Calculated properties

With DFT-r2SCAN, we obtain for the (110) surface of ScPd5Zn4 [P4/mmm] (6.7 Å film) an average distance from each atom to its closest neighbor of 2.606 Å, a film thickness (nucleus to nucleus) of 4.908 Å and a shortest interatomic distance of 2.523 Å.